Computed values

| formula | symmetry | case | functional | remark | result | experimental value |
|---|---|---|---|---|---|---|
| C7 Ge1 Si6 | R3m, no. 160 | under uniaxial strain of +1% in the [11-20] direction | DFT (PBEsol) | - | calculated E_g 1.49 eV | - |
| CrO2 | P42nm | - | DFT (PBEsol) | not the ground state | D(E) averaged from about 0.4 eV below to about 0.4 eV above E_F 0.556 states/eV per atom; maximum local spin moment 1.755 μB | - |
| Au1 Cu1 Sn2 | C2/m, no. 12 | - | PET-OMAD-S (machine-learned potential) | - | volume 20.4 A^3/atom | - |
| Ag1 Bi1 O2 | R-3m, no. 166 | under biaxial strain of +1% in the (0001) plane | DFT (PBE) | - | hole eff. mass (directional harmonic avg.) 1.541 m_e | - |
| WC-type vanadium(III) nitride | - | - | DFT (PBEsol) | - | density ρ 6.453 g/cm^3; average nearest-neighbour interatomic distance 2.043 angstrom; lattice constant a 2.712 angstrom; c-axis length 2.624 angstrom; mean distance d_avg of the 6 nearest atoms from the V site 2.043 angstrom | VN (cubic, Fm-3m): density 6.08 g/cm³ (theoretical (X-ray) density) |
| CdCoF4 | Cmmm | +3% shear strain between [001] and [100] | DFT (PBE) | - | magnetization M 0.50 μ_B/atom | - |
| Ba1 O6 Pb2 Sr1 | Fm-3m, no. 225 | - | WC | without LO-TO splitting | highest Γ-point phonon frequency 671 cm-1 | - |
| Ge1 Ni2 Si1 Ti2 | P21/m, no. 11 | +1% (010) biaxial strain, out-of-plane dimension fixed | PET-OMat-S (machine-learned potential) | - | E_strain 2.916 meV per atom; avg. in-plane stress (+ = tension) 3.373 GPa | - |